When D022 VNi₃ (-1.5% (001) biaxial strain) is calculated with PET-OMAD-S (machine-learned potential), the energy relative to the unstrained cell is 5.142 meV/atom and the mean in-plane stress, positive in tension is -5.259 GPa.

We ran DFT-r2SCAN on RbTaF₆ [Fm-3m, No. 225] (-1% [001] uniaxial strain) and found that its energy relative to the unstrained cell is 0.320 meV/atom and its uniaxial stress, positive in tension is -0.404 GPa.

When alpha-BeO (+2% [1-100] uniaxial strain) is calculated with r²SCAN+D3(BJ), the energy relative to the unstrained cell is 3.527 meV/atom and the uniaxial stress, positive in tension is 8.304 GPa.

We ran r²SCAN+SOC on Cs₃Au₂I [Immm, No. 71] (-3% [001] uniaxial strain, lateral dimensions fixed) and found that its energy relative to the unstrained cell is 2.336 meV/atom and its uniaxial stress, positive in tension is -0.493 GPa.

We ran DFT-PBEsol on Pb2SSe [C2/m] (-1% biaxial strain in the (001) plane) and found that its energy relative to the unstrained cell is 1.806 meV/atom and its mean in-plane stress, positive in tension is -1.082 GPa.

We ran PET-OMat-S (machine-learned potential) on Ga₃AlN₄ [Amm2, No. 38] (+1.5% [001] uniaxial strain) and found that its energy relative to the unstrained cell is 1.441 meV/atom and its uniaxial stress, positive in tension is 2.750 GPa.

When In₂BiSbS₂ [Cm, No. 8] (-3% [010] uniaxial strain, lateral dimensions fixed) is calculated with vdW-DF3-opt1, the energy relative to the unstrained cell is 6.135 meV/atom and the uniaxial stress, positive in tension is -2.240 GPa.

When Hf₂ZrSnSe₈ [P3m1, No. 156] (applied [11-20]–[0001] shear of +3.6%) is calculated with optB88-vdW, the energy relative to the unstrained cell is 0.947 meV/atom and the shear stress is 0.329 GPa.